First-principles data

aqueous-phase reaction between HOCl and SiH(OH)(GeH₃)₂ forming HCl and SiH(OH)(GeH₃)(OGeH₃), pure water as a continuum only, non-dissociated solutes at 1 mol/L; r2SCAN-D4/SMD//B3LYP-D4 (remark: checked against only a few measurements); Gibbs free energy of reaction at 25 °C: -362.9 kJ/mol
tetragonal O₂Ru (P4₂/mnm, #136), F at an interstitial site, preferred site, F chemical potential from F₂(g); RPBE on rescaled r2SCAN geometries (remark: not checked against measurements; run without spin, though r2SCAN would give the crystal moments); energy of solution ΔE_sol (ZPE not included): 2.24 eV; ΔE_sol (with r2SCAN ZPE correction): 2.29 eV
cubic AsB, Ti-on-B substitution, energetically preferred configuration in each charge state; DD-r2SCAN (remark: not checked against measurements); E(0/−1) - E_VBM: 1.30 eV; pressure coefficient of the (0/-1) transition level relative to the valence band maximum: -1 meV/GPa; pressure coefficient of the depth of the (0/-1) charge transition level below the conduction band edge: -6 meV/GPa
orthorhombic Ni₂Si (Pnma, #62), Fe-on-Ni substitution, lowest of the nonequivalent sites, elemental-reference or zero-vacancy-energy bounds for the rich limits, equilibrium with other compounds disregarded; RPBE on r2SCAN geometries (remark: not checked against measurements); solution energy of Fe under Ni-rich conditions, relative to bulk Fe: 0.45 eV; solution energy of Fe under Si-rich conditions, relative to bulk Fe: -0.32 eV